crystal	symmetry	system	method	remark	result
diamond-cubic germanium	-	substitutional S next to substitutional Si, measured cell parameters, net charge +1, electron spin 1/2, defect symmetry close to Cs	PBEsol on HSE06 geometries	-	net spin magnetization summed over all Ge sites 0.89 electrons; net spin magnetization summed over all S sites 0.08 electrons; net spin magnetization summed over all Si sites 0.04 electrons
hexagonal La2O3	P-3m1	Ge on La's site next to interstitial O, charge +2, spin 1/2, about C1 symmetry	r2SCAN on HSE06 geometries	-	net spin magnetization summed over all Ge sites 0.00 electrons; net spin magnetization summed over all La sites 0.01 electrons; net spin magnetization summed over all O sites 1.00 electrons
zinc-blende SiGe	F-43m, no. 216	Sn-on-Ge substitution next to a Si vacancy, ordered alloy, charge state +1, S = 1/2, approximately Cs symmetry	r2SCAN on HSE06 geometries	sensitive to the k-mesh	net spin magnetization summed over all Ge sites 0.64 electrons; net spin magnetization summed over all Si sites 0.38 electrons; net spin magnetization summed over all Sn sites -0.01 electrons
α-quartz germania	P3_121, no. 152	Hf-on-Ge substitution next to a N-on-O substitution, q = +1, S = 1, approximate C1 symmetry	r2SCAN on HSE06 geometries	-	net spin magnetization summed over all Ge sites 0.00 electrons; net spin magnetization summed over all Hf sites -0.02 electrons; net spin magnetization summed over all N sites 1.85 electrons; net spin magnetization summed over all O sites 0.17 electrons